Computed values

Q: What does optB88-vdW//rev-vdW-DF2 give for SiH3 adsorbed on Ru(0001) precovered with 11.8 F per nm² (1.02 nm² cell) (remark: the same calculation in rev-vdW-DF2 missed its lab check on clean surfaces; an adsorbed state may be short-lived)?
A: The ΔEf [SiH₄(g)/H₂(g) reference] is -0.83 eV and the shift in adsorption energy vs. the clean surface (positive if weaker) is 1.55 eV.

Task: estimate the optB88-vdW//rev-vdW-DF2 result for CH2CH adsorbed on Si-terminated HfSi(210) (axes b < c < a) (remark: the same calculation in rev-vdW-DF2 missed its lab check).
Answer: ΔEf [CH₄(g)/H₂(g) reference] 1.62 eV

Q: What does r2SCAN+rVV10//rev-vdW-DF2 give for CH₂C(CH₂)NCH(ads) on the mixed Ni–Si termination of NiSi(010) (unit cell edges b < a < c) (remark: the same calculation in rev-vdW-DF2 missed its lab check)?
A: The E_form (ref. CH₄(g), NH₃(g), H₂(g)) is 3.95 eV.

Task: estimate the DD-PBE0 result for chlorine substituting for oxygen in amorphous gallium zinc oxide with Ga:Zn = 5:1 (on a threefold O site with Ga neighbors at 1.86, 1.86 and 1.95 Å in the pristine host, Fermi energy at the conduction band edge, with respect to ½Cl₂ and ½O₂) (remark: a learned potential made the glass; not checked against measurements; one site in one model; includes a lasting rearrangement of the glass).
Answer: defect formation energy, q = +1 2.61 eV